Calculated properties

Crystal & Symmetry & Case & Theory & Remark & Result \\
\hline
beta-Ga2O3 & C2/m & Ca on Ga's site next to interstitial Ga, charge 0, on the Ga site with 6 O at 1.94 to 2.07 Å & r2SCAN & - & Q_O (Bader, single atom at r = 2.7 Å from the defect centre) -1.32 e; Q_O (Bader, single atom at r = 3.0 Å from the defect centre) -1.32 e; Q_O (Bader, single atom at r = 3.1 Å from the defect centre) -1.30 e; Q_O (Bader, single atom at r = 3.2 Å from the defect centre) -1.32 e; Q_Ga (Bader, single atom at r = 3.4 Å from the defect centre) 1.89 e; Q_O (Bader, single atom at r = 3.4 Å from the defect centre) -1.32 e \\
hydroxylated (0001) surface of wurtzite ZnO with 5.6 bridging OH groups per nm² & - & surface O atom (bonded to Zn, and to Si of the adsorbate; accepting an H bond from O; 0.6 Å above the adsorbate-free surface's top heavy atom) beside reacted SiH3(NiPr2) (split into C6H16NSi (on O) and H (on Zn)), adsorbate coverage of 0.92 per nm² & r²SCAN on r²SCAN+rVV10 geometries & the slab has an unscreened polarization field; other products may be lower & net Bader charge of the oxygen atom in the ground state -1.51 e; Bader charge of O with the core hole (hole charge included) -0.88 e \\
A-type La₂O₃ & - & Zr_La-V_La associate, charge -2, atom: O with 3 La at 2.29 to 2.33 Å, 2.5 Å from the defect & r2SCAN & - & net Bader charge on O in the ground state -1.33 e; Bader charge difference Δq of O (defective minus pristine crystal) 0.03 e \\
(001)-oriented monoclinic HfO₂ after surface hydroxylation (7.6 × 10¹⁴ OH/cm² in bridging sites) & - & surface O atom (bonded to 2 Hf, and to Zn of the adsorbate; 0.7 Å below the adsorbate-free surface's top heavy atom; one of 2 alike) beside the adsorbed product of the step O-H* + ZnEt2 → O-ZnEt* + C2H6, adsorbate coverage of 0.95 per nm² & r²SCAN on r²SCAN+rVV10 geometries & the product may have lower forms & net Bader charge of the oxygen atom in the ground state -1.31 e; Bader charge of O with the core hole (hole charge included) -0.80 e; max–min spread in initial-state O 1s chemical shifts among like atoms 0.19 eV \\
α-cristobalite SiO₂ (101) with silanol number αOH = 4.9 nm⁻² (single silanols) & - & surface O atom (bonded to Si, and to Cr of the adsorbate; 0.1 Å above the adsorbate-free surface's top heavy atom) beside the adsorbed product of the step O-CrO2Cl* + H2O → O-CrO2(OH)* + HCl (earlier: CrO2Cl2 binds at O-H and loses Cl as HCl), adsorbate coverage of 0.61 per nm² & r²SCAN on r²SCAN+rVV10 geometries & the product may have lower forms & net Bader charge of the oxygen atom in the ground state -1.29 e; Bader charge of O with the core hole (hole charge included) -0.78 e \\
alpha-Al₂O₃ & - & Ca_Al-Hᵢ associate, charge 0, atom: O with 3 Al at 1.79 to 1.91 Å and 1 Ca at 2.07 Å, 2.1 Å from the defect & r2SCAN & - & net Bader charge on O in the ground state -1.62 e; Bader charge difference Δq of O (defective minus pristine crystal) 0.05 e \\
monoclinic ZrO2 & P21/c & Ge on Zr's site next to Sc on Zr's site, charge -1 & r2SCAN & - & Q_O (Bader, single atom at r = 1.1 Å from the defect centre) -1.31 e; Q_O (Bader, single atom at r = 2.1 Å from the defect centre) -1.30 e; Q_O (Bader, single atom at r = 2.2 Å from the defect centre) -1.29 e; Q_O (Bader, single atom at r = 2.4 Å from the defect centre) -1.30 e; Q_O (Bader, single atom at r = 2.8 Å from the defect centre) -1.37 e; Q_O (Bader, single atom at r = 2.9 Å from the defect centre) -1.33 e \\